{"compound": "WRuRhIr", "space_group": "No. 47", "method": "DFT (r2SCAN)", "DOS(E_F) (with SOC) [per eV per atom]": 0.41, "E_coh (SOC) [eV/atom]": 6.58}
{"compound": "KHgAs", "space_group": "No. 194", "method": "r²SCAN+rVV10", "DOS(E_F) (with SOC) [per eV per atom]": 0.01}
{"compound": "TiTaGeC", "space_group": "No. 186", "method": "DFT (r2SCAN)", "DOS(E_F) (with SOC) [per eV per atom]": 0.43}
{"compound": "Pt₇BiSb₂", "space_group": "No. 139", "method": "DFT (r2SCAN)", "DOS(E_F) (with SOC) [per eV per atom]": 0.32}